Experimentally, ZnTe (zinc blende, F-43m) has a band gap of 2.25 eV. According to GGA-PBEsol, zinc telluride (P3m1, no. 156) has a theoretical band gap of 1.25 eV.
According to HSE, KCuSe (Cmcm) (on the lattice of KCuS) has a theoretical band gap of 2.69 eV.
According to LAK, InCl2Br (C2/m, no. 12) (+4.5% shear, axes [010] and [001]) has a theoretical band gap of 4.00 eV.
At the GGA-PBEsol level, Sr2Na2NiO2Se2 (I4/mmm, no. 139) shows a theoretical band gap of 0.00 eV.
At the r2SCAN0 level, RbHgBiBr3Cl3 (P1, no. 1) shows a theoretical band gap of 4.68 eV.
At the LC-ωPBE level, MgCd5Se2Te4 (P3m1, no. 156) shows a theoretical band gap of 5.67 eV.
At the BEEF-vdW level, AuCd2InSe4 (Cm, no. 8) shows a theoretical band gap of 0.00 eV.
At the optB88-vdW level, Nb2CSb MAX phase (P63/mmc, no. 194) shows a theoretical band gap of 0.00 eV.
At the HSE level, HfZr2Ni (P4/mmm, no. 123) (with the lattice vectors of HfZr2Pd) shows a theoretical band gap of 0.00 eV.
At the HISS level, NbPt3 (Fmmm, no. 69) shows a theoretical band gap of 0.00 eV.
At the GGA-PBEsol level, Mg7S2Se3Te2 (R3m, no. 160) (+1% biaxial strain parallel to (0001)) shows a theoretical band gap of 1.35 eV.
According to HISS, SrMgAl4 (P6/mmm) (+2% uniaxial strain along [11-20], other dimensions held) has a theoretical band gap of 0.00 eV.